Q: What does PET-MAD (a learned potential, repeats: 2x2x1) give for the phosphorus diffusion step along Si³⁺-NH-Si³⁺, with NH in place of the bridging oxygen, at the model G interface between (110) silicon and SiO2 (crossing 4, Si-O-Si bond angle of 125°)?
A: The E_form vs. the atom in crystalline Si is 4.68 eV.

Q: What does HSE06 + spin-orbit coupling give for As substituting for Si on the film side of the interface between Si and amorphous Ni0.50Si0.50 (sample 3, site 1, coordinated by 1 Ni and 3 Si)?
A: The E_seg relative to the bulk is -0.9 eV and the change in electron Schottky barrier height is -0.180 eV.

Q: What does r2SCAN (VASP, cutoff ev: 450, mesh ang: 32) give for the Co Σ27(115) GB with P segregated to the small-volume substitutional site?
A: The ΔE_seg per defect is -0.55 eV.

Q: What does r2SCAN (our DFT code, on a learned potential's structure, mesh ang: 45) give for a Σ11(332) GB in copper?
A: The interfacial energy of the grain boundary is 0.79 J/m².

Task: estimate the HSE06 (VASP, on relaxed structures, arrangements: 2, test path: True) result for Ge hopping along O-Si⁴⁺-O in amorphous SiO2, model A (around 79: Si-O-Si 137° and 138°).
Answer: energy barrier for the hop 0.92 eV

Task: estimate the r2SCAN (VASP, free layers: 4, k points: 12, layers: 7) result for a -2%-strained molybdenum (110) surface with adsorbed O atoms.
Answer: O adsorption energy at 1/4 ML coverage -4.35 eV, adsorption energy of oxygen on increasing the coverage from 1/4 to 1/2 ML -4.00 eV and incremental adsorption energy of O from 1/2 to 1 ML coverage -3.36 eV

Q: What does r2SCAN (our DFT code, on VASP's structure) give for the arsenic dopant replacing silicon at site 4 of atomic plane 2 (coordinated by 4 Si) at the interface between silicon and amorphous Pt0.50Si0.50, sample 2?
A: The E_seg relative to the bulk is -0.98 eV and the change in electron Schottky barrier height is -0.396 eV.

Task: estimate the CCSD(T) at the basis limit result for the oxidative addition of the H3C–SnH3 bond to SiH2.
Answer: barrier to insertion 17.44 kJ/mol, net energy change from reactants to products -261.75 kJ/mol and S–T gap of the attacking species 92.14 kJ/mol

Task: estimate the CCSD(T) at the basis limit result for the oxidative addition of the H3Si–SeH bond to SiH2.
Answer: barrier to insertion -34.54 kJ/mol and net energy change from reactants to products -226.95 kJ/mol

Task: estimate the r2SCAN (our DFT code, free layers: 2, k points: 12, layers: 4) result for oxygen adsorbed on -1%-strained Re(0001) with a subsurface Pd layer.
Answer: O adsorption energy at 1/4 ML coverage -3.59 eV and ω_⊥ of adsorbed O at θ = 1/4 ML 516 cm^-1

Q: What does the mean of r2SCAN and BEEF-vdW give for O/Tc(1 ML)/Os/Ir(111)?
A: The O adsorption energy at 1/4 ML coverage is -3.78 eV, the adsorption energy of oxygen on increasing the coverage from 1/4 to 1/2 ML is -3.48 eV, the incremental adsorption energy of O from 1/2 to 1 ML coverage is -3.05 eV, the change in work function at a coverage of 1/4 monolayer is 0.16 eV, the ω_⊥ of adsorbed O at θ = 1/4 ML is 515 cm^-1 and the energy to exchange the top two layers with adsorbed oxygen is 0.30 eV atom⁻¹.

Task: estimate the the mean of r2SCAN and BEEF-vdW result for oxygen on Co_ML/Ni(111).
Answer: O adsorption energy at 1/4 ML coverage -2.63 eV, adsorption energy of oxygen on increasing the coverage from 1/4 to 1/2 ML -1.63 eV, incremental adsorption energy of O from 1/2 to 1 ML coverage -0.96 eV, change in work function at a coverage of 1/4 monolayer 0.58 eV, ω_⊥ of adsorbed O at θ = 1/4 ML 487 cm^-1 and energy to exchange the top two layers with adsorbed oxygen 0.064 eV atom⁻¹